Simulation summary

When MgAl2TiO6 (P4/mmm) is calculated with r2SCAN meta-GGA, the hole conductivity effective mass (directional harmonic mean) is 0.710 m₀.
We ran GGA-PBE on GeN4Si2 (Pm, monoclinic) (+3% (001) biaxial strain) and found that its hole conductivity effective mass (directional harmonic mean) is 1.143 m₀ and its mean in-plane stress σ∥ (positive = tensile) is 11.41 GPa.
When GaN6Sc4Y (Cm, monoclinic) (with the lattice vectors of YSc4InN6) is calculated with GGA-PBEsol (remark: doubtful: the gap is so narrow that the bands may be inverted), the hole conductivity effective mass (directional harmonic mean) is 0.388 m₀.
We ran GGA-PBEsol on delafossite CuRhO2 (R-3m) (+1.6% uniaxial strain along [1-100]) (remark: doubtful) and found that its hole conductivity effective mass (directional harmonic mean) is 1.829 m₀.
When a free-standing 2D crystal of GaIn3Se2Te2 (uniaxial strain of +2% in the sheet plane, transverse to the shortest primitive vector) is calculated with GGA-PBEsol, the hole conductivity effective mass (directional harmonic mean) is 0.230 m₀, the E(ε) − E(0) is 1.765 meV per atom and the in-plane uniaxial stress (+ tensile, − compressive) is 0.925 N/m.
When AlB3As4 (Imm2) is calculated with r2SCAN+D3(BJ), the hole conductivity effective mass (directional harmonic mean) is 0.496 m₀.
When LaO12Sb5 (R-3m, rhombohedral) (+1% (0001) biaxial strain) is calculated with GGA-PBEsol (remark: doubtful), the hole conductivity effective mass (directional harmonic mean) is 1.998 m₀.
When Cl6LiRbSr2 (P4/mmm, tetragonal) (P = 3 GPa) is calculated with PW91 (remark: doubtful), the hole conductivity effective mass (directional harmonic mean) is 2.916 m₀.
We ran GGA-PBE on Ge2O8SiSn (Cmmm, orthorhombic) and found that its hole conductivity effective mass (directional harmonic mean) is 1.553 m₀.
When LiBiO3 (R-3c) (at 5 GPa) is calculated with revTPSS (remark: doubtful), the hole conductivity effective mass (directional harmonic mean) is 2.518 m₀.
When Ba2PbTi3O9 (P4/mmm) is calculated with GGA-PBEsol (remark: doubtful), the hole conductivity effective mass (directional harmonic mean) is 1.533 m₀.
We ran GGA-PBE on HfO2 (C2/m) (+1.6% biaxial strain in the (100) plane) (remark: doubtful) and found that its hole conductivity effective mass (directional harmonic mean) is 4.353 m₀.
When Ge5HfN8 (R-3m, rhombohedral) is calculated with rev-vdW-DF2, the hole conductivity effective mass (directional harmonic mean) is 0.309 m₀.
We ran GGA-PBEsol on BaAl2B2O7 (R32) (-3% biaxial strain in the (0001) plane) (remark: doubtful) and found that its hole conductivity effective mass (directional harmonic mean) is 5.450 m₀.
We ran GGA-PBEsol on Sc2InAlN4 (R-3m) and found that its hole conductivity effective mass (directional harmonic mean) is 0.626 m₀.
When HgIn2Se4 (I-4, tetragonal) ((001) in-plane biaxial strain of +1.5%, no out-of-plane cell relaxation) is calculated with GGA-PBE, the hole conductivity effective mass (directional harmonic mean) is 0.236 m₀, the E(ε) − E(0) is 2.023 meV per atom and the mean in-plane stress σ∥ (positive = tensile) is 0.711 GPa.